Simulation summary

crystal & system & method & MBO of the extra H–Al bond between the two reactants & q$_{Hirshfeld}$ (first reactant fragment) [e] \\
\hline
product complex for the gas-phase ligand-exchange reaction TaH$_2$F$_3$ + AlH$_3$ → TaH$_3$F$_2$ + AlH$_2$F & singlet spin state & ωB97X-D3(BJ) & 0.44 & -0.15 \\